Calculated properties

[HSE06] monoclinic ordered Ga₀.₁₂₅Al₀.₈₇₅N (No. 8), O interstitial, alloy with an ordered atomic arrangement: distance from the O atom to its nearest neighbour, N (charge +1) = 1.36 Å, distance from the O atom to its nearest neighbour, N (charge 0) = 1.46 Å, distance from the O atom to its nearest neighbour, Al (charge -2) = 1.78 Å
[r2SCAN] InN, O interstitial: distance from the O atom to its nearest neighbour, N (charge +2) = 1.29 Å, distance from the O atom to its nearest neighbour, N (charge +1) = 1.35 Å
[DD-RSH-CAM] InAl7N8 (Cm), interstitial O, an ordered alloy: distance from the O atom to its nearest neighbour, N (charge +2) = 1.23 Å, distance from the O atom to its nearest neighbour, N (charge +1) = 1.35 Å, distance from the O atom to its nearest neighbour, N (charge 0) = 1.45 Å, distance from the O atom to its nearest neighbour, Al (charge -2) = 1.76 Å
[DD-RSH-CAM] c-BN, O interstitial: distance from the O atom to its nearest neighbour, N (charge +1) = 1.26 Å, distance from the O atom to its nearest neighbour, N (charge 0) = 1.29 Å, distance from the O atom to its nearest neighbour, B (charge -2) = 1.47 Å
[DD-RSH-CAM] Ta3N5 (Cmcm), interstitial O: distance from the O atom to its nearest neighbour, N (charge 0) = 1.50 Å, distance from the O atom to its nearest neighbour, Ta (charge -2) = 1.94 Å